## a-InGaO (In:Ga = 1:5), O atom (bonded to 3 Ga at 1.86 to 1.96 Å) (the higher in coupling of 2 such), defect-free, melt-quenched sample 7
HSE06 on r²SCAN geometries results
remark: such values missed their lab check; a learned potential made the glass
oxygen-17 quadrupolar coupling C_Q: 6.39 MHz